Simulation summary

Compound	Method	Remark	Result
the reaction SiH3OCH(CH3)2* → SiH2OCH(CH3)2* + H* on Si-terminated C54-TiSi2(111)	harmonic transition-state theory on rev-vdW-DF2	this method missed its lab check on barriers	log₁₀ of the forward rate constant k_f (s⁻¹) at 200 °C 11.4; log₁₀ of the forward rate constant k_f (s⁻¹) at 300 °C 11.6; log₁₀ of the forward rate constant k_f (s⁻¹) at 400 °C 11.7; log10(k_rev/s⁻¹) at 300 °C, per site at unit coverages 7.3; log10 γ at 300 °C, γ = reaction probability per gas-surface collision -0.4
reaction step c-C5H5* → CHCHCHCHCH* over Ru(0001)	harmonic transition-state theory on optB88-vdW//rev-vdW-DF2	the same calculation in rev-vdW-DF2 missed its lab check on barriers	log₁₀ of the forward rate constant k_f (s⁻¹) at 200 °C 3.0; log₁₀ of the forward rate constant k_f (s⁻¹) at 300 °C 4.7; log₁₀ of the forward rate constant k_f (s⁻¹) at 400 °C 5.9; common logarithm of the rate constant of the back reaction in s⁻¹ at 300 °C 4.8